First-principles data

Task: estimate the r2SCAN result for NbSn$_{2}$S$_{6}$ in P$\bar{3}$1m, no. 162.
Answer: electronic density of states near the Fermi level (within about 0.2 eV) 0.225 states/eV per atom

Q: What does LDA give for ordered Mo$_{2}$As$_{2.5}$P$_{0.5}$ in Cm, no. 8 (remark: doubtful: it includes the strain energy of another functional's geometry)?
A: The E$_{f}$ is -0.29 eV per atom.

Q: What does LDA give for ReMo2TaSe8 in Pmm2 (remark: doubtful: it includes the strain energy of another functional's geometry)?
A: The E$_{f}$ is -0.62 eV per atom.

Q: What does r2SCAN give for $\mathrm{O_{i}}^{0}$ in Pt$_{3}$AuZn$_{2}$ in P4/mmm, no. 123 (24-atom supercell, referenced to the pure elements)?
A: The defect formation energy is 2.07 eV.

Q: What does PBEsol give for $\mathrm{Vac_{Ba}}^{0}$ (next to 11 Ba and 1 La) in Ba$_{8}$La in I4/mmm, no. 139 (27-site supercell)?
A: The electronic density of states near the Fermi level (within about 0.4 eV) is 1.815 states/eV per atom.

Task: estimate the HSE06 result for $\mathrm{Pd_{Ru}}$ in NbRuCu$_{4}$ in F$\bar{4}$3m, no. 216 (dopant: Pd, 12.5%).
Answer: electronic density of states near the Fermi level (within about 0.4 eV) 0.420 states/eV per atom

Task: estimate the r2SCAN result for the (101) face of Sc$_{5}$Pd$_{4}$Al in P4/mmm, no. 123 (9.7 Å thick film).
Answer: electronic density of states near the Fermi level (within about 0.2 eV) 0.727 states/eV per atom

Q: What does PBEsol+D3(BJ) give for AgIn3 in P-6m2 (remark: doubtful: it includes the strain energy of another functional's geometry)?
A: The E$_{f}$ is 0.08 eV per atom.

Task: estimate the PBEsol result for MoFeGa in P$\bar{6}$2m, no. 189.
Answer: electronic density of states near the Fermi level (within about 0.4 eV) 0.565 states/eV per atom

Task: estimate the HSE06 result for Sc substituting for Nb in Ba3SrNb2O9 in P-3m1 (1 in 4) (remark: doubtful: a label or description may not fit the structure that was computed).
Answer: mean dopant–neighbour distance over the 3 closest atoms 2.076 angstrom

Q: What does HISS+SOC give for CdZn$_{4}$S$_{2}$Te$_{3}$ in R3m, no. 160?
A: The calculated smallest valence-to-conduction band gap at the same k-point is 1.361 eV and the hole conductivity effective mass (directional harmonic mean) is 0.262 mₑ.

Q: What does PBEsol give for BaIr$_{4}$In$_{6}$ in I$\bar{4}$2m, no. 121?
A: The lowest zone-centre optic mode frequency (negative when imaginary) is 41.87 cm-1.